Computed values

[r2SCAN on HSE06 geometries] α-quartz silica, hydrogen–germanium complex (H_i–Ge_Si), charge 0, spin 1/2, about C1 symmetry, nucleus: O with 2 Si at 1.61 to 1.62 Å, 3.25 Å from the atom with the most spin (remark: this charge is never the stable one): nuclear quadrupole coupling constant of ¹⁷O = -5.14 MHz, Voronoi spin population of the atom = 0.016 electrons
[HSE06] monoclinic ZrO2 (space group P21/c), Ti on Zr's site, charge +2, spin 1, about C1 symmetry, nucleus: O with 3 Zr at 2.06 to 2.14 Å, 4.99 Å from the atom with the most spin (remark: a lower, rearranged state exists; the sign means little, as η is near 1): nuclear quadrupole coupling constant of ¹⁷O = -0.82 MHz, η = 0.97
[r2SCAN on HSE06 geometries] bixbyite indium oxide (space group Ia-3), substitutional calcium impurity at the indium site, charge +1, spin 1, on the In site with 6 O at a mean 2.18 Å, about Ci symmetry, nucleus: O with 4 In at 2.12 to 2.25 Å, 2.73 Å from the atom with the most spin, mean of 2 alike (remark: a lower, rearranged state exists): nuclear quadrupole coupling constant of ¹⁷O = -2.42 MHz, Voronoi spin population of the atom = 0.099 electrons
[r2SCAN on HSE06 geometries] corundum (alumina), substitutional zirconium impurity at the aluminum site, charge 0, spin 1/2, about C1 symmetry, nucleus: O with 3 Al at 1.83 to 1.99 Å and 1 Zr at 2.19 Å, 2.19 Å from the atom with the most spin: nuclear quadrupole coupling constant of ¹⁷O = 2.59 MHz, Voronoi spin population of the atom = 0.039 electrons
[r2SCAN on HSE06 geometries] m-hafnium oxide, hydrogen–fluorine complex (H_i–F_i), charge +1, spin 1/2, about C1 symmetry, nucleus: O with 3 Hf at 2.07 to 2.16 Å and 1 O at 2.23 Å, 2.23 Å from the atom with the most spin: nuclear quadrupole coupling constant of ¹⁷O = -3.22 MHz, Voronoi spin population of the atom = 0.222 electrons
[r2SCAN on HSE06 geometries] sinoite (disilicon dinitride oxide), hydrogen–boron complex (H_i–B_Si), charge -1, spin 1/2, about C1 symmetry, nucleus: O with 1 B at 1.48 Å and 1 Si at 1.60 Å, 2.29 Å from the atom with the most spin (remark: this charge is never the stable one): nuclear quadrupole coupling constant of ¹⁷O = -6.31 MHz, Voronoi spin population of the atom = 0.044 electrons
[r2SCAN on HSE06 geometries] ordered Hf0.5Zr0.5O2 (space group Pc), substitutional antimony impurity at the hafnium site, polar orthorhombic phase, Hf and Zr in alternate (001) planes, charge -2, spin 1/2, about C1 symmetry, nucleus: O with 2 Zr at 2.00 to 2.23 Å and 1 Hf at 2.11 Å, 2.23 Å from the atom with the most spin (remark: this charge is never the stable one; a lower, rearranged state exists): nuclear quadrupole coupling constant of ¹⁷O = 1.50 MHz, Voronoi spin population of the atom = 0.056 electrons
[PBEsol on HSE06 geometries] monoclinic gallium oxide, substitutional manganese impurity at the gallium site, charge 0, spin 2, on the Ga site with 6 O at a mean 2.00 Å, about C1 symmetry, nucleus: O with 2 Ga at 1.81 to 1.90 Å and 1 Mn at 2.07 Å, 2.07 Å from the atom with the most spin (remark: the sign means little, as η is near 1): nuclear quadrupole coupling constant of ¹⁷O = -4.25 MHz
[r2SCAN on HSE06 geometries] IGZO (InGaZnO4) (space group P2/m), vacancy–tungsten complex (V_Ga–W_In), Ga and Zn ordered in rows, charge +2, spin 1, on the In site with 6 O at a mean 2.19 Å, about C1 symmetry, nucleus: O with 1 Ga at 1.88 Å and 1 Zn at 1.98 Å, 3.6 Å from the atom with the most spin: nuclear quadrupole coupling constant of ¹⁷O = -11.5 MHz, Voronoi spin population of the atom = 0.713 electrons
[r2SCAN on HSE06 geometries] rutile TiO2 (space group P42/mnm), Fe on Ti's site, charge +2, spin 2, about Cs symmetry, nucleus: O with 3 Ti at 1.91 to 2.01 Å, 4.09 Å from the atom with the most spin, mean of 2 alike (remark: the sign means little, as η is near 1): nuclear quadrupole coupling constant of ¹⁷O = 1.24 MHz